DFT results

CrFeP₂ (P-3m1, no. 164) by MACE-MPA-0 (machine-learned potential) => elastic stiffness coefficient c44 192.4 GPa, Voigt-Reuss-Hill Poisson ratio ν_VRH 0.319